With r2SCAN+rVV10, we obtain for a top Zr atom (originally bonded to 6 O) carrying 4 tfac (the surface has 4 H on its O atoms; tfac = trifluoroacetylacetonate) on clean monoclinic ZrO₂(-111) surface (1.33 nm² cell) (remark: a state may be metastable; crowded by its periodic images) a Δz(Zr), outward positive of 2.30 angstrom.